Computed values

TiSnO4, (010)-oriented film, ~10 Å thick ({110} of the parent tetragonal lattice), outermost O replaced by S by revPBE -> mean density of states in a window of roughly ±0.2 eV centred on EF 0.127 states/eV per atom